Computed values

At the PBEsol level, cubic YGaO3 (space group Pm-3m) shows a formation energy of -2.55 eV per atom.
At the PBEsol level, trigonal NbWSi3C5 (space group P3m1) shows a formation energy of 0.06 eV per atom.
According to PET-OMat-S (machine-learned potential), Na2LuScTe4 (space group P2/m) has a formation energy of -1.23 eV per atom.
At the HSE06 level, rhombohedral Ge7STe6 (space group R-3m) (remark: doubtful: it includes the strain energy of another functional's geometry) shows a formation energy of -0.02 eV per atom.
At the PBEsol level, LiSr2AgP2 (space group Amm2) shows a formation energy of -0.89 eV per atom.
According to r2SCAN+rVV10, TiPtSi (space group P-62m) has a formation energy of -1.04 eV per atom.
At the TPSS level, RuPdSi (space group P4/nmm) (remark: doubtful: it includes the strain energy of another functional's geometry) shows a formation energy of -0.30 eV per atom.
At the PBEsol level, orthorhombic Cu2ZnSnS2Se2 (space group Fmm2) shows a formation energy of -0.42 eV per atom.
According to MACE-MPA-0 (machine-learned potential), rhombohedral ZrV2CrC4 (space group R3m) has a formation energy of -0.34 eV per atom.
At the PET-MAD-S 1.6 (machine-learned potential) level, Hf6PtSn (space group P3) shows a formation energy of -0.38 eV per atom.
According to MACE-MPA-0 (machine-learned potential), orthorhombic Y3Co3Ge (space group Cmcm) has a formation energy of -0.38 eV per atom.
At the r2SCAN level, cubic Au3AsSe4 (space group P-43m) shows a formation energy of 0.08 eV per atom.